Calculated properties

compound; symmetry; functional; result
Ca8Rh2Sn; C2/m, monoclinic; DFT-r2SCAN; "minimum calcium–rhodium bond distance d_min 2.93 Å; minimum calcium–tin bond distance d_min 3.30 Å"
ClCuGdO6Se2; P-1, triclinic; r2SCAN+U; "minimum selenium–oxygen bond distance d_min 1.69 Å; minimum copper–oxygen bond distance d_min 1.92 Å; minimum copper–chlorine bond distance d_min 2.31 Å; minimum gadolinium–oxygen bond distance d_min 2.32 Å"
Eu2MoO4(AsO4); I-4; DFT-r2SCAN; "minimum arsenic–oxygen bond distance d_min 1.70 Å; minimum molybdenum–oxygen bond distance d_min 1.78 Å; minimum europium–oxygen bond distance d_min 2.45 Å"
Ca2La3Ir2; C2/m; DFT-r2SCAN; "minimum lanthanum–iridium bond distance d_min 2.88 Å; minimum calcium–iridium bond distance d_min 3.02 Å"